Calculations on an O atom (neighbours Ga at 1.82 Å (which has 5 O), Ga at 2.07 Å (6 O), In at 2.08 Å (5 O)) in amorphous InGaO_x (In/Ga = 1/5) (quenched structure 1, no defects, broadening of 1 eV, energy axis shifted so the ZnO peak matches experiment) with r²SCAN with half a core hole (remark: such values missed their lab check; a learned potential made the glass) yield an O K-edge absorption threshold (taken at a cross-section of 0.25 Mb) of 531.79 eV, an absorption-weighted mean photon energy ⟨E⟩ at the O K edge from 528 to 548 eV of 538.81 eV, a location of the 1st of 2 maxima in the O K-edge absorption cross-section of 534.0 eV and an energy of the 2nd of 2 peaks in the O K-edge XANES of 538.4 eV. Calculations on an O atom (neighbours Ga at 1.92 Å (which has 5 O), In at 2.12 Å (6 O), In at 2.17 Å (5 O)) in amorphous In-Ga oxide (In:Ga = 2:1) (defect-free, quenched sample 7, 1 eV broadening, energy scale calibrated to ZnO's measured peak) with r²SCAN with a full core hole (remark: such values missed their lab check; a learned potential made the glass) yield an O K-edge absorption threshold (taken at a cross-section of 0.25 Mb) of 531.32 eV, an absorption-weighted mean photon energy ⟨E⟩ at the O K edge from 528 to 548 eV of 538.60 eV, a location of the 1st of 4 maxima in the O K-edge absorption cross-section of 533.5 eV, an energy of the 2nd of 4 peaks in the O K-edge XANES of 536.7 eV, an O K-edge XANES peak position (peak 3 of 4) of 540.7 eV and a location of the 4th of 4 maxima in the O K-edge absorption cross-section of 546.8 eV. With r²SCAN with a full core hole, we obtain for a hydroxyl's O at interstitial H (charge +1) in amorphous InGaO_x (In/Ga = 1/2) (remark: such values missed their lab check; a learned potential made the glass; some sites aren't minima in HSE06; some sites include a lasting rearrangement of the glass) a photon energy at which the O K-edge cross-section first reaches 0.25 Mb, averaged over the 10 sites bonded to 1 In and 1 Ga (1 eV broadening, calibrated to the measured ZnO peak) of 533.60 eV, a photon energy at which the O K-edge cross-section first reaches 0.25 Mb, averaged over the 4 sites bonded to 1 In and 2 Ga (1 eV broadening, calibrated to the measured ZnO peak) of 533.98 eV, a centre of gravity of the oxygen K-edge absorption spectrum over 528–548 eV, with 1 eV broadening and calibration to the measured peak of ZnO, averaged across 32 sites of 539.56 eV, a min E_centroid across 32 sites for O K-edge XAS (528–548 eV, 1 eV broadening, calibrated on the measured ZnO peak) of 538.96 eV, a max E_centroid across 32 sites for O K-edge XAS (528–548 eV, 1 eV broadening, calibrated on the measured ZnO peak) of 539.97 eV and a 1σ spread of the O K-edge absorption centroid over 32 sites of 0.23 eV. With r²SCAN with a full core hole, we obtain for an O atom (neighbours Ga at 1.79 Å (which has 4 O), Zn at 1.94 Å (5 O), Ga at 1.97 Å (6 O)) in amorphous GaZnO_x (Ga/Zn = 5/1) (quenched structure 3, no defects, broadening of 1 eV, energy axis shifted so the ZnO peak matches experiment) (remark: such values missed their lab check; a learned potential made the glass) an O K-edge absorption threshold (taken at a cross-section of 0.25 Mb) of 532.00 eV, an absorption-weighted mean photon energy ⟨E⟩ at the O K edge from 528 to 548 eV of 538.92 eV, a location of the 1st of 4 maxima in the O K-edge absorption cross-section of 535.2 eV, an energy of the 2nd of 4 peaks in the O K-edge XANES of 537.6 eV, an O K-edge XANES peak position (peak 3 of 4) of 540.2 eV and a location of the 4th of 4 maxima in the O K-edge absorption cross-section of 547.0 eV.